Computed values

Compound & Space group & System & Theory & Remark & Energy per atom referenced to the P-3m1-ordered phase with 33% unlike pairs [meV atom⁻¹] \\
\hline
Y$_{2}$SrS$_{3}$ & P-3m1, No. 164 & P3m1 ordering, 33% unlike pairs & r2SCAN+rVV10 & doubtful: it includes the strain energy of another functional's geometry & 4.511 \\
Fr2KI3 & P-3m1 & P3m1 order with 17% unlike pairs & HSE06 & - & 0.408 \\